## TaPbC2 in P3m1
r2SCAN results
near-Fermi-level density of states (DOS, window half-width ≈ 0.4 eV): 0.315 states/eV per atom

## IrIn2BiO8 (iridium indium bismuth oxide) in Cmmm, #65, +0.8% biaxial strain in the (001) plane
BEEF-vdW results
magnetic moment per atom: 0.15 μ_B/atom

## C2H6Hg in P2_1/c, #14
HSE06+D3(BJ) results
computed E_gap: 5.36 eV

## La3FeO6 in Cmc21, spins ferromagnetic
WC results
magnetic moment per atom: 0.50 μ_B/atom

## FeCoPt6Ni6 in Cm
r2SCAN results
ΔHf: -0.06 eV atom⁻¹

## Ni2CuTe6 (nickel copper telluride) in C2/m, #12
r2SCAN+D3(BJ) results
near-Fermi-level density of states (DOS, window half-width ≈ 0.2 eV): 0.549 states/eV per atom

## Co-Ni-Al compound CoNi4Al5 in P3m1, #156, -1.2% biaxial strain in the (0001) plane
PBEsol results
near-Fermi-level density of states (DOS, window half-width ≈ 0.2 eV): 0.702 states/eV per atom
spin polarization near the Fermi level: -21.45 %
maximum local spin moment: 1.066 Bohr magnetons
total energy per atom referenced to zero strain: 3.299 meV atom⁻¹
avg. in-plane stress (+ = tension): -3.354 GPa

## Ag-Cu-Au-Sn compound AgCuAu3Sn3 in P3m1, #156
r2SCAN results
near-Fermi-level density of states (DOS, window half-width ≈ 0.2 eV): 0.365 states/eV per atom

## MgGeSi2N4 in I-4, #82
optB86b-vdW results
atomic volume: 11.5 Å³ per atom

## ScCo3B2 (scandium cobalt boride) in P6/mmm, #191
vdW-DF2 results
near-Fermi-level density of states (DOS, window half-width ≈ 0.2 eV): 0.576 states/eV per atom

## CrB-type vanadium monoboride in Cmcm, #63, -4.5% uniaxial strain along [010], other dimensions held
PBEsol results
near-Fermi-level density of states (DOS, window half-width ≈ 0.2 eV): 0.279 states/eV per atom
mean carrier speed at the Fermi energy: 3.879 10⁵ m/s
total energy per atom referenced to zero strain: 43.10 meV atom⁻¹
uniaxial stress σ (positive in tension): -36.36 GPa

## BaFeS2O8 in P-3m1, #164
HSE06 results
magnetic moment per atom: 0.33 μ_B/atom

## WGaCl6 in F-43m
HSE06 results
ΔHf: -0.78 eV atom⁻¹

## NaIn2Cl3 (sodium indium chloride) in Immm, #71
PBEsol results
remark: doubtful
orientationally averaged effective hole mass (harmonic average): 0.642 m0

## Ru6Al4SiGe in C2/m, -1% uniaxial strain along [100]
r2SCAN results
optical reflectance for 589 nm light: 24.75 %
real refractive index (589 nm): 2.249
absorption index k at 589 nm: 1.183
real refractive index (193 nm): 2.542
absorption index k at 193 nm: 1.147

## Ca2HfNbSe6 (calcium hafnium niobium selenide) in P4/mmm, #123
MACE-MPA-0 (machine-learned potential) results
ΔHf: -1.08 eV atom⁻¹

## VRh3 in Pm-3m
MS-PBEl results
near-Fermi-level density of states (DOS, window half-width ≈ 0.2 eV): 0.507 states/eV per atom
mean carrier speed at the Fermi energy: 5.157 10⁵ m/s

## Hf3ZrSb2As2 in P-3m1, #164, -1.5% biaxial strain in the (10-10) plane
r2SCAN results
atomic volume: 21.5 Å³ per atom

## Ca2HfTiO6 (calcium hafnium titanium oxide) in I4/m, #87
GW (G0W0@r2SCAN) results
computed E_gap: 4.91 eV

## Ca2MnO3 (calcium manganese oxide) in Immm, #71, +3.6% uniaxial strain along [010]
LDA results
magnetic moment per atom: 0.00 μ_B/atom

## PbCdSn2Te4 in I4/mmm
SCAN results
remark: doubtful: it includes the strain energy of another functional's geometry
ΔHf: -0.29 eV atom⁻¹

## Pt-Pd-Pb compound PtPdPb4 in P4/mmm, #123
PET-OMat-S (machine-learned potential) results
remark: without LO-TO splitting
maximum zone-center phonon frequency (no LO-TO splitting): 109 1/cm

## In3GaSe3S in Cm, #8
LDA results
orientationally averaged effective hole mass (harmonic average): 0.203 m0

## MgGa2SnO6 (magnesium gallium tin oxide) in R3, #146
r2SCAN0 results
strong-absorption onset (α = 10 μm⁻¹): 6.223 eV
optical reflectance for 589 nm light: 8.296 %
real refractive index (589 nm): 1.809
absorption index k at 589 nm: 0.000
real refractive index (193 nm): 2.113
absorption index k at 193 nm: 0.193